First-principles data

r2SCAN+U and HSE06 gives ZnFeTi(PO4)3 in R3c, rhombohedral a maximum TSM electromechanical coupling k² of 0.1 %, a maximum effective transverse piezoelectric coefficient e_31,f of 0.09 C m⁻² and an energy harvesting figure of merit in the optimum orientation of 0.09 GPa. PBEsol+SOC predicts that fluorite-type PtSn2 has a T_c (μ* = 0.10) of 0.19 K and a T_c (μ* = 0.16) of 0.00 K. r2SCAN+SOC gives electrons in defect chalcopyrite CdGa2Te4 in I-4 a (S²σ/τ)_max at T = 300 K subject to abs(S) ≥ 100 μV/K of 11 ×10¹⁰ W/(m K² s). HSE06+SOC predicts that electrons in SrPdF4 in I4/mcm has a Seebeck coefficient at 900 K and a carrier concentration of 1e+18 cm⁻³ of -790 μV/K, a Seebeck coefficient at 900 K and a carrier concentration of 1e+19 cm⁻³ of -591 μV/K, a Seebeck coefficient at 900 K and a carrier concentration of 1e+20 cm⁻³ of -393 μV/K and a Seebeck coefficient at 900 K and a carrier concentration of 1e+21 cm⁻³ of -200 μV/K. r2SCAN+rVV10 predicts that ordered Sr0.75Ca0.25S in P4/mmm, tetragonal (at 300 K) has a lattice thermal conductivity κ_L of an individual 100 nm crystallite along the a axis of 6.0 W/m·K, a lattice thermal conductivity κ_L of an individual 100 nm crystallite along the b axis of 6.0 W/m·K and a c-axis lattice thermal conductivity of a single 100 nm grain of 3.7 W/m·K. r2SCAN+U gives Ag2CuFeO4 in P2/m, monoclinic (at 600 K) a phonon frequency below which 50% of the heat is carried of 69 cm-1 and a phonon frequency below which 90% of the heat is carried of 222 cm-1. r2SCAN+U and HSE06 predicts that Ba3FeNb2O9 in C2/m, monoclinic has a high-frequency dielectric constant ε_∞ of 4.68, an ionic dielectric constant of 37.9, a refractive index of 2.16, a n_max − n_min of 0.037, a sub-bandgap reflectance of 0.135 and an electronic contribution to the polarizability of 27.3 Å³ per formula unit. r²SCAN gives CaTe3O8 in C2/c, monoclinic (at 300 K) a median heat-carrier MFP of 32 nm, a κ-weighted median phonon speed of 2.6 km s⁻¹ and a median relaxation time τ of the heat carriers of 10 ps. r²SCAN predicts that MoN2 in P-6m2, hexagonal (at 300 K) has a median heat-carrier MFP of 300 nm, a κ-weighted median phonon speed of 5.4 km s⁻¹ and a median relaxation time τ of the heat carriers of 49 ps. r²SCAN predicts that Cu2ZnGeTe2S2 in Fmm2, orthorhombic (at 300 K) has a cubic anharmonicity of the forces at classical thermal amplitudes as a percentage of the harmonic term of 21, a percentage contribution of four-phonon processes to the scattering of heat-carrying phonons of 13 and a Wigner coherence term as a percentage of total κ_L of 2. r²SCAN gives LuAu2 in I4/mmm, tetragonal a one-dimensional rms displacement of Lu atoms at 0 K of 0.032 angstrom and a one-dimensional rms displacement of Au atoms at 0 K of 0.034 angstrom. r2SCAN+U gives TlMnZrF7 in Cmcm, orthorhombic an E_form of -3.35 eV per atom. r2SCAN+U gives CuCoFeF6 in P4_2nm, tetragonal a one-dimensional rms displacement of Cu atoms at 0 K of 0.043 angstrom, a one-dimensional rms displacement of Co atoms at 0 K of 0.042 angstrom, a one-dimensional rms displacement of Fe atoms at 0 K of 0.043 angstrom and a one-dimensional rms displacement of F atoms at 0 K of 0.065 angstrom. HSE06+SOC gives P2TeSe6 in R3, rhombohedral an intrinsic Seebeck coefficient along the a axis at 900 K of 387 μV/K and a Seebeck coefficient S_c of the undoped material at 900 K of 130 μV/K. r2SCAN+SOC gives electron carriers in Sc2TiO5 in Cmcm, orthorhombic a Seebeck coefficient at 600 K and a carrier concentration of 1e+18 cm⁻³ of -824 μV/K, a Seebeck coefficient at 600 K and a carrier concentration of 1e+19 cm⁻³ of -626 μV/K, a Seebeck coefficient at 600 K and a carrier concentration of 1e+20 cm⁻³ of -427 μV/K and a Seebeck coefficient at 600 K and a carrier concentration of 1e+21 cm⁻³ of -230 μV/K. r²SCAN gives BaAu2F8 in I-4, tetragonal a high-frequency dielectric constant ε_∞ of 2.59, an ionic dielectric constant of 3.32, a refractive index of 1.61, a n_max − n_min of 0.100, a sub-bandgap reflectance of 0.055 and an electronic contribution to the polarizability of 14.9 Å³ per formula unit. r2SCAN+SOC predicts that kesterite-type Cu2ZnGeSe4 (remark: The undoped crystal's own electrons and holes change the coefficient by 10 μV/K or more up to 10¹⁹ per cm³ at 600 K and up to 10²⁰ at 900 K, and the second set's often at heavier doping and lower temperature too. Those values, of which some even have their sign reversed, hang on the gap, and on giving electrons and holes the same relaxation time. r2SCAN usually makes a gap too narrow. HSE06 gives these bands a gap of 0.99 eV) has an intrinsic electrical conductivity divided by the relaxation time at 300 K of 0.0047 ×10¹⁸ per Ω m s, an intrinsic electrical conductivity divided by the relaxation time at 600 K of 0.20 ×10¹⁸ per Ω m s and an intrinsic electrical conductivity divided by the relaxation time at 900 K of 0.94 ×10¹⁸ per Ω m s. HSE06+SOC gives p-type conduction in rock salt YN a Seebeck coefficient at 600 K and a carrier concentration of 1e+18 cm⁻³ of 609 μV/K, a Seebeck coefficient at 600 K and a carrier concentration of 1e+19 cm⁻³ of 412 μV/K, a Seebeck coefficient at 600 K and a carrier concentration of 1e+20 cm⁻³ of 226 μV/K and a Seebeck coefficient at 600 K and a carrier concentration of 1e+21 cm⁻³ of 87 μV/K. HSE06+SOC predicts that electrons in β-PbO2 in P42/mnm has a Seebeck coefficient at 900 K and a carrier concentration of 1e+18 cm⁻³ of -32 μV/K, a Seebeck coefficient at 900 K and a carrier concentration of 1e+19 cm⁻³ of -43 μV/K and a Seebeck coefficient at 900 K and a carrier concentration of 1e+20 cm⁻³ of -61 μV/K. r2SCAN+rVV10 predicts that AuSiF6 in P-1 has an abs(m_spin) on Au (SOC) of 0.59 μB and a total spin magnetic moment with spin-orbit coupling of 0.94 μB per formula unit. r2SCAN and r2SCAN+rVV10 predicts that BaAg2SnSe2S2 in C2 has a high-frequency dielectric constant ε_∞ of 6.64, an ionic dielectric constant of 6.29, a refractive index of 2.58, a n_max − n_min of 0.263, a sub-bandgap reflectance of 0.194 and an electronic contribution to the polarizability of 32.7 Å³ per formula unit. HSE06+SOC predicts that holes in Ca2Ge in Pnma has a maximum PF/τ at 300 K of 5.2 ×10¹⁰ W/(m K² s), a maximum PF/τ at 600 K of 12 ×10¹⁰ W/(m K² s) and a maximum PF/τ at 900 K of 17 ×10¹⁰ W/(m K² s). r²SCAN gives Ca2ZnZrS5 in Cmc2_1, orthorhombic an ε_s of 24.4. HSE06+SOC predicts that p-type conduction in Bi6MoO12 in R-3, rhombohedral has a Seebeck coefficient at 600 K and a carrier concentration of 1e+18 cm⁻³ of 662 μV/K, a Seebeck coefficient at 600 K and a carrier concentration of 1e+19 cm⁻³ of 464 μV/K, a Seebeck coefficient at 600 K and a carrier concentration of 1e+20 cm⁻³ of 273 μV/K and a Seebeck coefficient at 600 K and a carrier concentration of 1e+21 cm⁻³ of 110 μV/K. r2SCAN+SOC gives electron carriers in MgInGaTe4 in I-4, tetragonal a Seebeck coefficient at 300 K and a carrier concentration of 1e+18 cm⁻³ of -454 μV/K, a Seebeck coefficient at 300 K and a carrier concentration of 1e+19 cm⁻³ of -266 μV/K, a Seebeck coefficient at 300 K and a carrier concentration of 1e+20 cm⁻³ of -135 μV/K and a Seebeck coefficient at 300 K and a carrier concentration of 1e+21 cm⁻³ of -53 μV/K. r2SCAN+SOC predicts that AgHg2AlTe4 in I-42m, tetragonal (remark: The undoped crystal's own electrons and holes change the coefficient by 10 μV/K or more up to 10¹⁸ per cm³ at 600 K and up to 10¹⁹ at 900 K, and the second set's often at heavier doping and lower temperature too. Those values, of which some even have their sign reversed, hang on the gap, and on giving electrons and holes the same relaxation time. r2SCAN usually makes a gap too narrow. HSE06 gives these bands a gap of 0.74 eV) has an intrinsic S at T = 300 K (DOS scattering model) of -548 μV/K, an intrinsic S at T = 600 K (DOS scattering model) of -259 μV/K and an intrinsic S at T = 900 K (DOS scattering model) of -169 μV/K. r2SCAN+U predicts that double perovskite Nd2CoMnO6 has an average phonon frequency of the Nd atoms of 136 cm-1, an average phonon frequency of the Co atoms of 232 cm-1, an average phonon frequency of the Mn atoms of 346 cm-1 and an average phonon frequency of the O atoms of 412 cm-1. r2SCAN+SOC predicts that holes in Cu3NbO4 in I-42m (remark: The undoped crystal's own electrons and holes change the coefficient by 10 μV/K or more up to 10²¹ per cm³ at 300 K, up to 10²¹ at 600 K and up to 10²¹ at 900 K, and the second set's often at heavier doping and lower temperature too. Those values, of which some even have their sign reversed, hang on the overlap, and on giving electrons and holes the same relaxation time. r2SCAN can close a real gap. HSE06 gives these bands a gap of 1.35 eV) has a Seebeck coefficient at 900 K and a carrier concentration of 1e+18 cm⁻³ of -85 μV/K, a Seebeck coefficient at 900 K and a carrier concentration of 1e+19 cm⁻³ of -85 μV/K, a Seebeck coefficient at 900 K and a carrier concentration of 1e+20 cm⁻³ of -83 μV/K and a Seebeck coefficient at 900 K and a carrier concentration of 1e+21 cm⁻³ of -29 μV/K. r2SCAN+rVV10 predicts that AgBi2F12 in P-1, triclinic has a net magnetic moment μ of 0.00 μB per atom. r2SCAN+SOC gives wurtz-stannite AgCd2GaSe4 (remark: The undoped crystal's own electrons and holes change the coefficient by 10 μV/K or more up to 10¹⁸ per cm³ at 900 K, and the second set's often at heavier doping and lower temperature too. Those values hang on the gap, and on giving electrons and holes the same relaxation time. r2SCAN usually makes a gap too narrow. HSE06 gives these bands a gap of 1.46 eV) an intrinsic S at T = 600 K (DOS scattering model) of -799 μV/K and an intrinsic S at T = 900 K (DOS scattering model) of -522 μV/K. r²SCAN predicts that Hf3Ge in P4_2/n, tetragonal (at 300 K) has a median heat-carrier MFP of 31 nm, a κ-weighted median phonon speed of 2.0 km s⁻¹ and a median relaxation time τ of the heat carriers of 15 ps. HSE06+SOC gives SrZn2Sb2 in P-3m1, trigonal an intrinsic S at T = 300 K (DOS scattering model) of 79 μV/K, an intrinsic S at T = 600 K (DOS scattering model) of -73 μV/K and an intrinsic S at T = 900 K (DOS scattering model) of -87 μV/K.